Calculated properties

| Crystal | Space group | Case | Method | Mean distance to the closest neighbouring atom [Å] | Slab thickness between the outermost nuclei [Å] | Shortest interatomic distance d_min [Å] |
|---|---|---|---|---|---|---|
| AgPd2Sn4 | No. 166 | (10-11) surface, film thickness 11.2 Å | r²SCAN | 2.715 | 9.612 | 2.672 |
| Ge2NiSr | No. 65 | (100) surface, film thickness 10.3 Å | r²SCAN | 2.607 | 8.719 | 2.292 |
| Al3CuPd4 | No. 123 | (110) surface, film thickness 6.4 Å | r²SCAN | 2.540 | 4.532 | 2.463 |
| SrMgTiPt2 | I-4m2 | (100) surface, 6.4 Å film | r²SCAN | 2.674 | 4.417 | 2.472 |